hydroxylated m-ZrO₂(-111) with 4.5 bridging OH/nm², reaction O-H* + Ru(EtCp)2 → O-Ru(EtCp)* + EtCpH (Ru(EtCp)2 = bis(ethylcyclopentadienyl)ruthenium) at a full inhibitor layer of acetic acid (bound by AcOH + OH* → C2H3O2* + H2O; 4.5 per nm²), less one molecule per cell,, at a gas pressure of 10 Pa, in a 1.33 nm² simulation cell
functional: transition-state theory on optB88-vdW//r2SCAN+rVV10
remark: not checked against measurements; with estimated vibrations
Arrhenius activation energy for reaction from the adsorbed state (250 °C): 2.81 eV
log10[k(250 °C)/s⁻¹] for the adsorbed precursor state reacting: -14.6
log10 kr (reverse reaction, kr in s⁻¹) at 250 °C: 5.8
base-10 logarithm of the reactive sticking coefficient, 250 °C: -21.4

a-Si₃N₄ slab terminated by NH₂ (4.3 nm⁻²) and NH (4.3 nm⁻²), reaction N-H* + Hf(NMe2)4 → N-Hf(NMe2)3* + HNMe2 (Hf(NMe2)4 = tetrakis(dimethylamido)hafnium) at a full inhibitor layer of trichloro(propyl)silane (bound by Si(nPr)Cl3 + H* → SiC3H7Cl2* + HCl; 2.6 per nm²), at a gas pressure of 10 Pa, in a 1.16 nm² simulation cell
functional: transition-state theory on ωB97M-V//r2SCAN+rVV10
remark: not checked against measurements; an unconfirmed saddle; its edge-sharing tetrahedra may be unusually reactive; one patch of a glass that a learned potential made; the slab has a lower form; with estimated vibrations
Arrhenius activation energy for reaction from the adsorbed state (250 °C): 2.47 eV
log10[k(250 °C)/s⁻¹] for the adsorbed precursor state reacting: -15.2
log10 kr (reverse reaction, kr in s⁻¹) at 250 °C: 6.8
base-10 logarithm of the reactive sticking coefficient, 250 °C: -26.4

clean Ru(0001) surface, reaction Ru(tmm)(CO)3 → Ru(tmm)(CO)2* + CO* (Ru(tmm)(CO)3 = tricarbonyl(trimethylenemethane)ruthenium) at a full inhibitor layer of iodoethane (bound by EtI → C2H4* + I* + ½ H2; 2.5 per nm²), at a gas pressure of 10 Pa, in a 1.57 nm² simulation cell
functional: transition-state theory on r2SCAN+rVV10
remark: not checked against measurements; from a constrained structure, not a true saddle; the inhibitors move aside, over an unknown barrier; the top may be a constrained point on the way into the layer; with estimated vibrations
Arrhenius activation energy for reaction from the adsorbed state (250 °C): 1.15 eV
log10 of the pre-exponential factor for the reaction from the adsorbed state in s⁻¹ at 250 °C: 12.8
log10[k(250 °C)/s⁻¹] for the adsorbed precursor state reacting: 1.7
log10 kr (reverse reaction, kr in s⁻¹) at 250 °C: -5.3
base-10 logarithm of the reactive sticking coefficient, 250 °C: -10.3

clean W(110) surface, reaction Hf(OiPr)4 → Hf(OiPr)3* + OiPr* (Hf(OiPr)4 = tetraisopropoxohafnium) at a full inhibitor layer of bis(dimethylamino)dimethylsilane (bound by SiMe2(NMe2)2 → SiC4H12N* + C2H6N*; 1.3 per nm²), less one molecule per cell,, at a gas pressure of 10 Pa, in a 1.48 nm² simulation cell
functional: transition-state theory on optB88-vdW//r2SCAN+rVV10
remark: not checked against measurements; with estimated vibrations
Arrhenius activation energy for reaction from the adsorbed state (250 °C): 0.44 eV
log10[k(250 °C)/s⁻¹] for the adsorbed precursor state reacting: 8.9
log10 kr (reverse reaction, kr in s⁻¹) at 250 °C: 12.0
log10 of the forward rate per site in s⁻¹ at 250 °C, ignoring the reverse reaction: 4.1